We ran HSE06 on r2SCAN geometries on a Zn atom (bonded to 4 O; 2.97 Å from the defect) at interstitial H (charge -1; as a hydroxyl; nearest metals Ga at 2.4 Å, Ga at 2.6 Å, Zn at 2.9 Å, In at 2.9 Å and Zn at 3.0 Å) in a-InGaZnO4 (remark: such values missed their lab check; a learned potential made the glass; it may ionize in a larger cell; metals trap two of the electrons, and in HSE06 such forms are almost never as stable as charge +1; includes a lasting rearrangement of the glass) and found that its ⁶⁷Zn quadrupole coupling constant (C_Q) is 27.6 MHz.